Simulation summary

crystal	symmetry	system	functional	result
CuNb<sub>2</sub>	P6<sub>3</sub>/mmc, hexagonal	under 20 GPa pressure	r2SCAN	V/N 15 Å³/atom
PtPd<sub>5</sub>Co<sub>6</sub>Fe<sub>4</sub>	P-1, triclinic	-	vdW-DF2	net magnetic moment μ 1.5 Bohr magnetons per atom